At the SevenNet-l3i5 (machine-learned potential) level, the hafnium vanadium oxide HfV3O8 (Pm, No. 6) shows a compression modulus of 48 GPa. At the PET-MAD-S 1.6 (machine-learned potential) level, the lanthanum titanium molybdenum nitride La2TiMoN4 (P-6m2, No. 187) shows a compression modulus of 188 GPa. According to PET-OMat-S (machine-learned potential), ordered Ta0.25Nb0.75As0.5Sb0.5 (Cm, No. 8) has a compression modulus of 145 GPa. According to r²SCAN, intermetallic TiNi2Al (Fm-3m, No. 225) has a compression modulus of 181 GPa. At the PBE+D3(BJ) level, wurtzite ZnO (P63mc) shows a compression modulus of 137 GPa. Experiment gives ZnO (P63mc) a bulk modulus of 144 GPa (wurtzite, Voigt average from measured single-crystal stiffnesses). According to PET-OMat-S (machine-learned potential), Pt7Cu3 (C2) has a compression modulus of 211 GPa. At the SevenNet-l3i5 (machine-learned potential) level, RbKCd2F6 (Fm-3m) shows a compression modulus of 56 GPa. At the WC level, CuPt-ordered In0.5Ga0.5Sb shows a compression modulus of 46 GPa. According to SevenNet-0 (machine-learned potential), CoRhNiAl3 (P3m1) has a compression modulus of 168 GPa. According to DFT-LDA, HgCl (I4/mmm) has a compression modulus of 32 GPa. When it is measured, the bulk modulus is 20.94 GPa (tetragonal, single crystal, 298 K, adiabatic, Hill average from single-crystal elastic constants, ultrasonic pulse). According to PBE+D3(BJ), the tungsten tin sulfide WSnS4 (P2/m, No. 10) has a compression modulus of 41 GPa. At the MACE-MPA-0 (machine-learned potential) level, intermetallic SrMgCuBi2 (P3m1, No. 156) shows a compression modulus of 39 GPa.